DFT results

compound; symmetry; case; functional; remark; result
InAlN2; P3m1; on the lattice of ScAlN2; DFT-PBE; -; mh* (harmonic average over directions) 0.645 mₑ
Sr2HfTiO6; Pmm2, No. 25; +1.5% biaxial strain in the (010) plane; r2SCAN+rVV10; doubtful; mh* (harmonic average over directions) 1.323 mₑ
Mg2InGa3O8; R-3m; -0.8% biaxial strain in the (0001) plane; DFT-PBEsol; doubtful; mh* (harmonic average over directions) 1.486 mₑ
CaPbSn2O6; Pmm2, No. 25; on the lattice of CaPbZr2O6; DFT-PBEsol; doubtful; mh* (harmonic average over directions) 2.153 mₑ
Sn2LaTaO6; C2/m, No. 12; -; DFT-PBE; doubtful; mh* (harmonic average over directions) 1.004 mₑ
MgCd2ZnS4; P3m1, No. 156; +0.8% uniaxial strain along [11-20]; DFT-PBEsol; -; "mh* (harmonic average over directions) 0.500 mₑ; strain energy Es 0.196 meV/atom; σ_uniaxial (tensile > 0) 0.433 GPa"
NbFeSb; F-43m; -; DFT-PBEsol; -; "mh* (harmonic average over directions) 0.929 mₑ; shear modulus (VRH average) 87.20 GPa; Young's modulus (Voigt–Reuss–Hill average) 225.9 GPa; elastic constant C11 341.7 GPa; elastic constant C12 105.4 GPa"
BaSrP4O12; P2/m, No. 10; -; RPBE; -; mh* (harmonic average over directions) 2.872 mₑ
AgCuCl2; P3m1, No. 156; -; DFT-PBEsol; doubtful: the gap is so narrow that the bands may be inverted; mh* (harmonic average over directions) 0.653 mₑ
GeSSe; P3m1, No. 156; -; r2SCAN+rVV10; doubtful; mh* (harmonic average over directions) 0.514 mₑ
Al2PSb; P3m1; -1.5% uniaxial strain along [11-20], other dimensions held; DFT (r2SCAN); -; "mh* (harmonic average over directions) 0.284 mₑ; strain energy Es 2.207 meV/atom; σ_uniaxial (tensile > 0) -1.934 GPa"
Ca3PF3; Pm-3m, No. 221; -; DFT-PBE; -; "mh* (harmonic average over directions) 0.503 mₑ; shear modulus (VRH average) 33.55 GPa; Young's modulus (Voigt–Reuss–Hill average) 81.61 GPa; elastic constant C11 107.6 GPa; elastic constant C12 18.09 GPa"